First-principles data

With HSE06, we obtain for C5H6S4 (space group C2/c) a calculated smallest direct gap of 3.01 eV and a calculated electronic band gap Eg with SOC included of 2.97 eV.
Calculations on YbPdSn₂ (space group Cmcm) with r²SCAN yield a G-modulus of 27.5 GPa, a Young's modulus of elasticity of 73.5 GPa, a Poisson's ratio (μ) of 0.34, a ρ_calc of 9.46 g cm⁻³, an incompressibility K of 73.2 GPa and a universal anisotropy factor AU of 1.4.
Calculations on MgCrF₅ (space group P2₁2₁2₁) with HSE06 yield a magnitude of the largest Cr magnetic moment within atomic spheres of 2.38 μB.
Calculations on Ti₃Co₄Cu (space group R3̄m) with r²SCAN yield an EFG tensor eigenvalue Vzz for Cu of 1.64 ×10²¹ V/m², a η of the EFG at Cu of 0.48, a magnitude of e²qQ/h at the Cu site of 8.74 MHz and a highest zero-field quadrupole resonance frequency of the Cu nuclei of 4.53 MHz.